According to HSE06-D3(BJ)//r²SCAN+rVV10, the reaction In* + F* + H2O(g) → In(OH)* + HF(g) at a top In atom (originally bonded to 3 O and 3 F) on fluorine-terminated bixbyite-type In₂O₃(111) with a F surface density of 3.4 nm⁻² (1.78 nm² surface cell) (remark: not checked against measurements) has a reaction energy of the ligand's uptake of 0.09 eV.
According to r²SCAN+rVV10, the reaction Hf(OCH3)2* + F* + Si(CH3)3(OCH3)(g) → Hf(OCH3)3* + SiF(CH3)3(g) at a top Hf atom (originally bonded to 6 F) on a-HfF₄ (1.39 nm² surface cell) (remark: not checked against measurements; one site of one small amorphous model) has a reaction energy of the ligand's uptake of -0.24 eV.
At the rev-vdW-DF2//r²SCAN+rVV10 level, the reaction Fe(acac)* + F* + Hacac(g) → Fe(acac)2* + HF(g) at a top Fe atom (originally bonded to 5 F) on FeF3(01-12) at its fivefold site (1.33 nm² cell) (remark: not checked against measurements; a state may be metastable; crowded by its periodic images) shows a reaction energy of the ligand's uptake of 0.53 eV.
According to HSE06-D3(BJ)//r²SCAN+rVV10, the reaction ZrH* + F* + H2(g) → ZrH2* + HF(g) at the added Zr atom (originally bonded to 6 F) on β-ZrF4(100) with one added ZrF4 unit (1.54 nm² cell) (remark: not checked against measurements) has a reaction energy of the ligand's uptake of 1.71 eV.
According to rev-vdW-DF2//r²SCAN+rVV10, the reaction Ga(C2H5)2* + F* + C2H6(g) → Ga(C2H5)3* + HF(g) at a top Ga atom (originally bonded to 5 F) on fivefold site on the (011̄2) surface of GaF₃ (2.01 nm² surface cell) (remark: not checked against measurements; a state may be metastable) has a reaction energy of the ligand's uptake of 1.55 eV.
At the rev-vdW-DF2//r²SCAN+rVV10 level, the reaction Zr(C2H5)3* + F* + Zn(C2H5)2(g) → Zr(C2H5)4* + ZnF(C2H5)(g) at a top Zr atom (originally bonded to 6 F) on a-ZrF₄ (1.39 nm² surface cell) (remark: not checked against measurements; one site of one small amorphous model) shows a reaction energy of the ligand's uptake of 1.70 eV.
According to rev-vdW-DF2//r²SCAN+rVV10, the reaction Ga(hfac)* + Hhfac(g) → Ga(hfac)2* + H* (on O) at a top Ga atom (originally bonded to 3 O) on clean β-Ga₂O₃(010) (1.37 nm² surface cell) (remark: not checked against measurements; a state may be metastable; crowded by its periodic images; the surface is metastable, as it has a lower form) has a reaction energy of the ligand's uptake of -2.05 eV.
At the ωB97M-V//r²SCAN+rVV10 level, the reaction Hf(C2H5)3* + F* + Zn(C2H5)2(g) → Hf(C2H5)4* + ZnF(C2H5)(g) at a top Hf atom (originally bonded to 6 F; already out on the surface, 6.3 Å from its lattice site) on F-covered monoclinic HfO₂(1̄11), 18.3 F atoms/nm² (reconstructed surface, 1.31 nm² cell) (remark: not checked against measurements; includes a rearrangement of the surface; the surface has many rebuilt forms, and lower ones may exist; the surface is metastable, as it has a lower form) shows a reaction energy of the ligand's uptake of 2.07 eV.
At the rev-vdW-DF2//r²SCAN+rVV10 level, the reaction Sc(CF3COO)2* + F* + CF3COOH(g) → Sc(CF3COO)3* + HF(g) at a top Sc atom (originally bonded to 5 F) on fivefold site on the (100) surface of ScF₃ (1.62 nm² surface cell) (remark: not checked against measurements; a state may be metastable; includes a rearrangement of the surface) shows a reaction energy of the ligand's uptake of 0.12 eV.
According to r²SCAN+rVV10, the reaction Sn(CH3COO)2* + F* + CH3COOH(g) → Sn(CH3COO)3* + HF(g) at a top Sn atom (originally bonded to 6 F) on SnF4(001) (1.65 nm² cell) (remark: not checked against measurements) has a reaction energy of the ligand's uptake of -0.01 eV.
According to r²SCAN+rVV10, the reaction Al* + THF(g) → Al(THF)* at a top Al atom (originally bonded to 3 F and 3 O) on fluorine-passivated α-Al₂O₃(0001) with 10.2 fluorine atoms per nm² (reconstructed surface, 1.37 nm² cell) (remark: not checked against measurements; the surface has many rebuilt forms, and lower ones may exist) has a reaction energy of the ligand's uptake of -2.32 eV.
At the r²SCAN+rVV10 level, the reaction Cd(Me2amd)* + F* + H(Me2amd)(g) → Cd(Me2amd)2* + HF(g) (Me2amd = N,N'-dimethylacetamidinate) at a top Cd atom (originally bonded to 7 F) on CdF₂(111) (1.50 nm² surface cell) (remark: not checked against measurements; a state may be metastable) shows a reaction energy of the ligand's uptake of 0.14 eV.